Simulation summary

Compound  System  Theory  Remark  Result
a-SiO2 surface at a coverage of 4.1 OH/nm²  band of the symmetric Mo-Cl stretch of Cl bonded to Mo (one mode per cell) at the reacting site after the step O-H* + O-MoOCl3* → (O)2MoOCl2* + HCl (earlier: MoOCl4 binds at O-H and loses Cl as HCl), cell area 1.5 nm²  GGA-PBEsol  one small patch, and a learned potential made the glass; another conformer than in r2SCAN+rVV10; the product may have lower forms  mean length of the stretching bonds 2.293 Å
β-Si3N4(10-10) covered with NH2 (4.5 nm⁻²) and NH (4.5 nm⁻²)  band of the symmetric C-H stretch of CH3 bonded to Si (3 modes per cell) at the reacting site after the step N-H* + SiMe3(NMe2) → N-SiMe3* + HNMe2, cell area 1.3 nm²  HSE06-D3(BJ)  the product may have lower forms  mean length of the stretching bonds 1.094 Å
Si(001)-2×1 with all other surface sites capped by H  band of the symmetric Si-H stretch of SiH3 bonded to Ge (one mode per cell) at the reacting site after the step SiH3CH3(g) → SiH3* + CH3* (at the two atoms of one dimer (bare Si and bare Ge)), cell area 2.4 nm²  r²SCAN+rVV10  the product may have lower forms  mean length of the stretching bonds 1.485 Å; Cartesian force constant between the bond's two atoms (along the bond) 16.6 eV/Å²
a-InGaZnO4 surface at a coverage of 6.9 OH/nm²  band of the O-H stretch of hydrogen-bonded OH bonded to Ga and In (one mode per cell) at the reacting site after the step O-AlCl2* + H2O → O-AlCl(OH)* + HCl (earlier: AlCl3 monomer binds at O-H and loses Cl as HCl), cell area 1.2 nm²  GGA-PBEsol  one small patch, and a learned potential made the glass; the product may have lower forms  mean length of the stretching bonds 1.008 Å